| Formula | Space group | Theory | ρλ along the worst axis [×10⁻¹⁶ Ω m²] |
|---|---|---|---|
| Ru2NbSi | P4/mmm | r2SCAN | 23.6 |